1. AuK5As2 in P6_3/mmc: DFT-r2SCAN ΔEf -0.6 eV per atom
2. BaZnP2O7 (barium zinc pyrophosphate) in C2: DFT-r2SCAN magnetic moment per atom 0.0 Bohr magnetons per atom
3. ScKS2 in R-3m: DFT-HSE06 calculated smallest direct gap 3.71 eV
4. Cu2CsH3 in Cmcm: DFT-HSE06 calculated band gap Eg 2.6 eV
5. PaLi2F7 in R3m: DFT-r2SCAN calculated band gap Eg 5.0 eV
6. Y3La2Sb3As in P6_3/mcm: DFT-r2SCAN magnetic moment per atom 0.0 Bohr magnetons per atom
7. Cu2SiS3 in Cmc2_1: HSEsol ΔEf -0.6 eV per atom
8. MnLiCs2Cl6 in I4/mmm: r²SCAN+U+rVV10 calculated smallest direct gap 0.93 eV